First-principles data

PBEsol predicts that the (1 0 0) surface of ordered HfGe0.5Si1.5 (space group C2, monoclinic) (t_film = 6.6 Å) has a vacuum work function of 4.14 eV.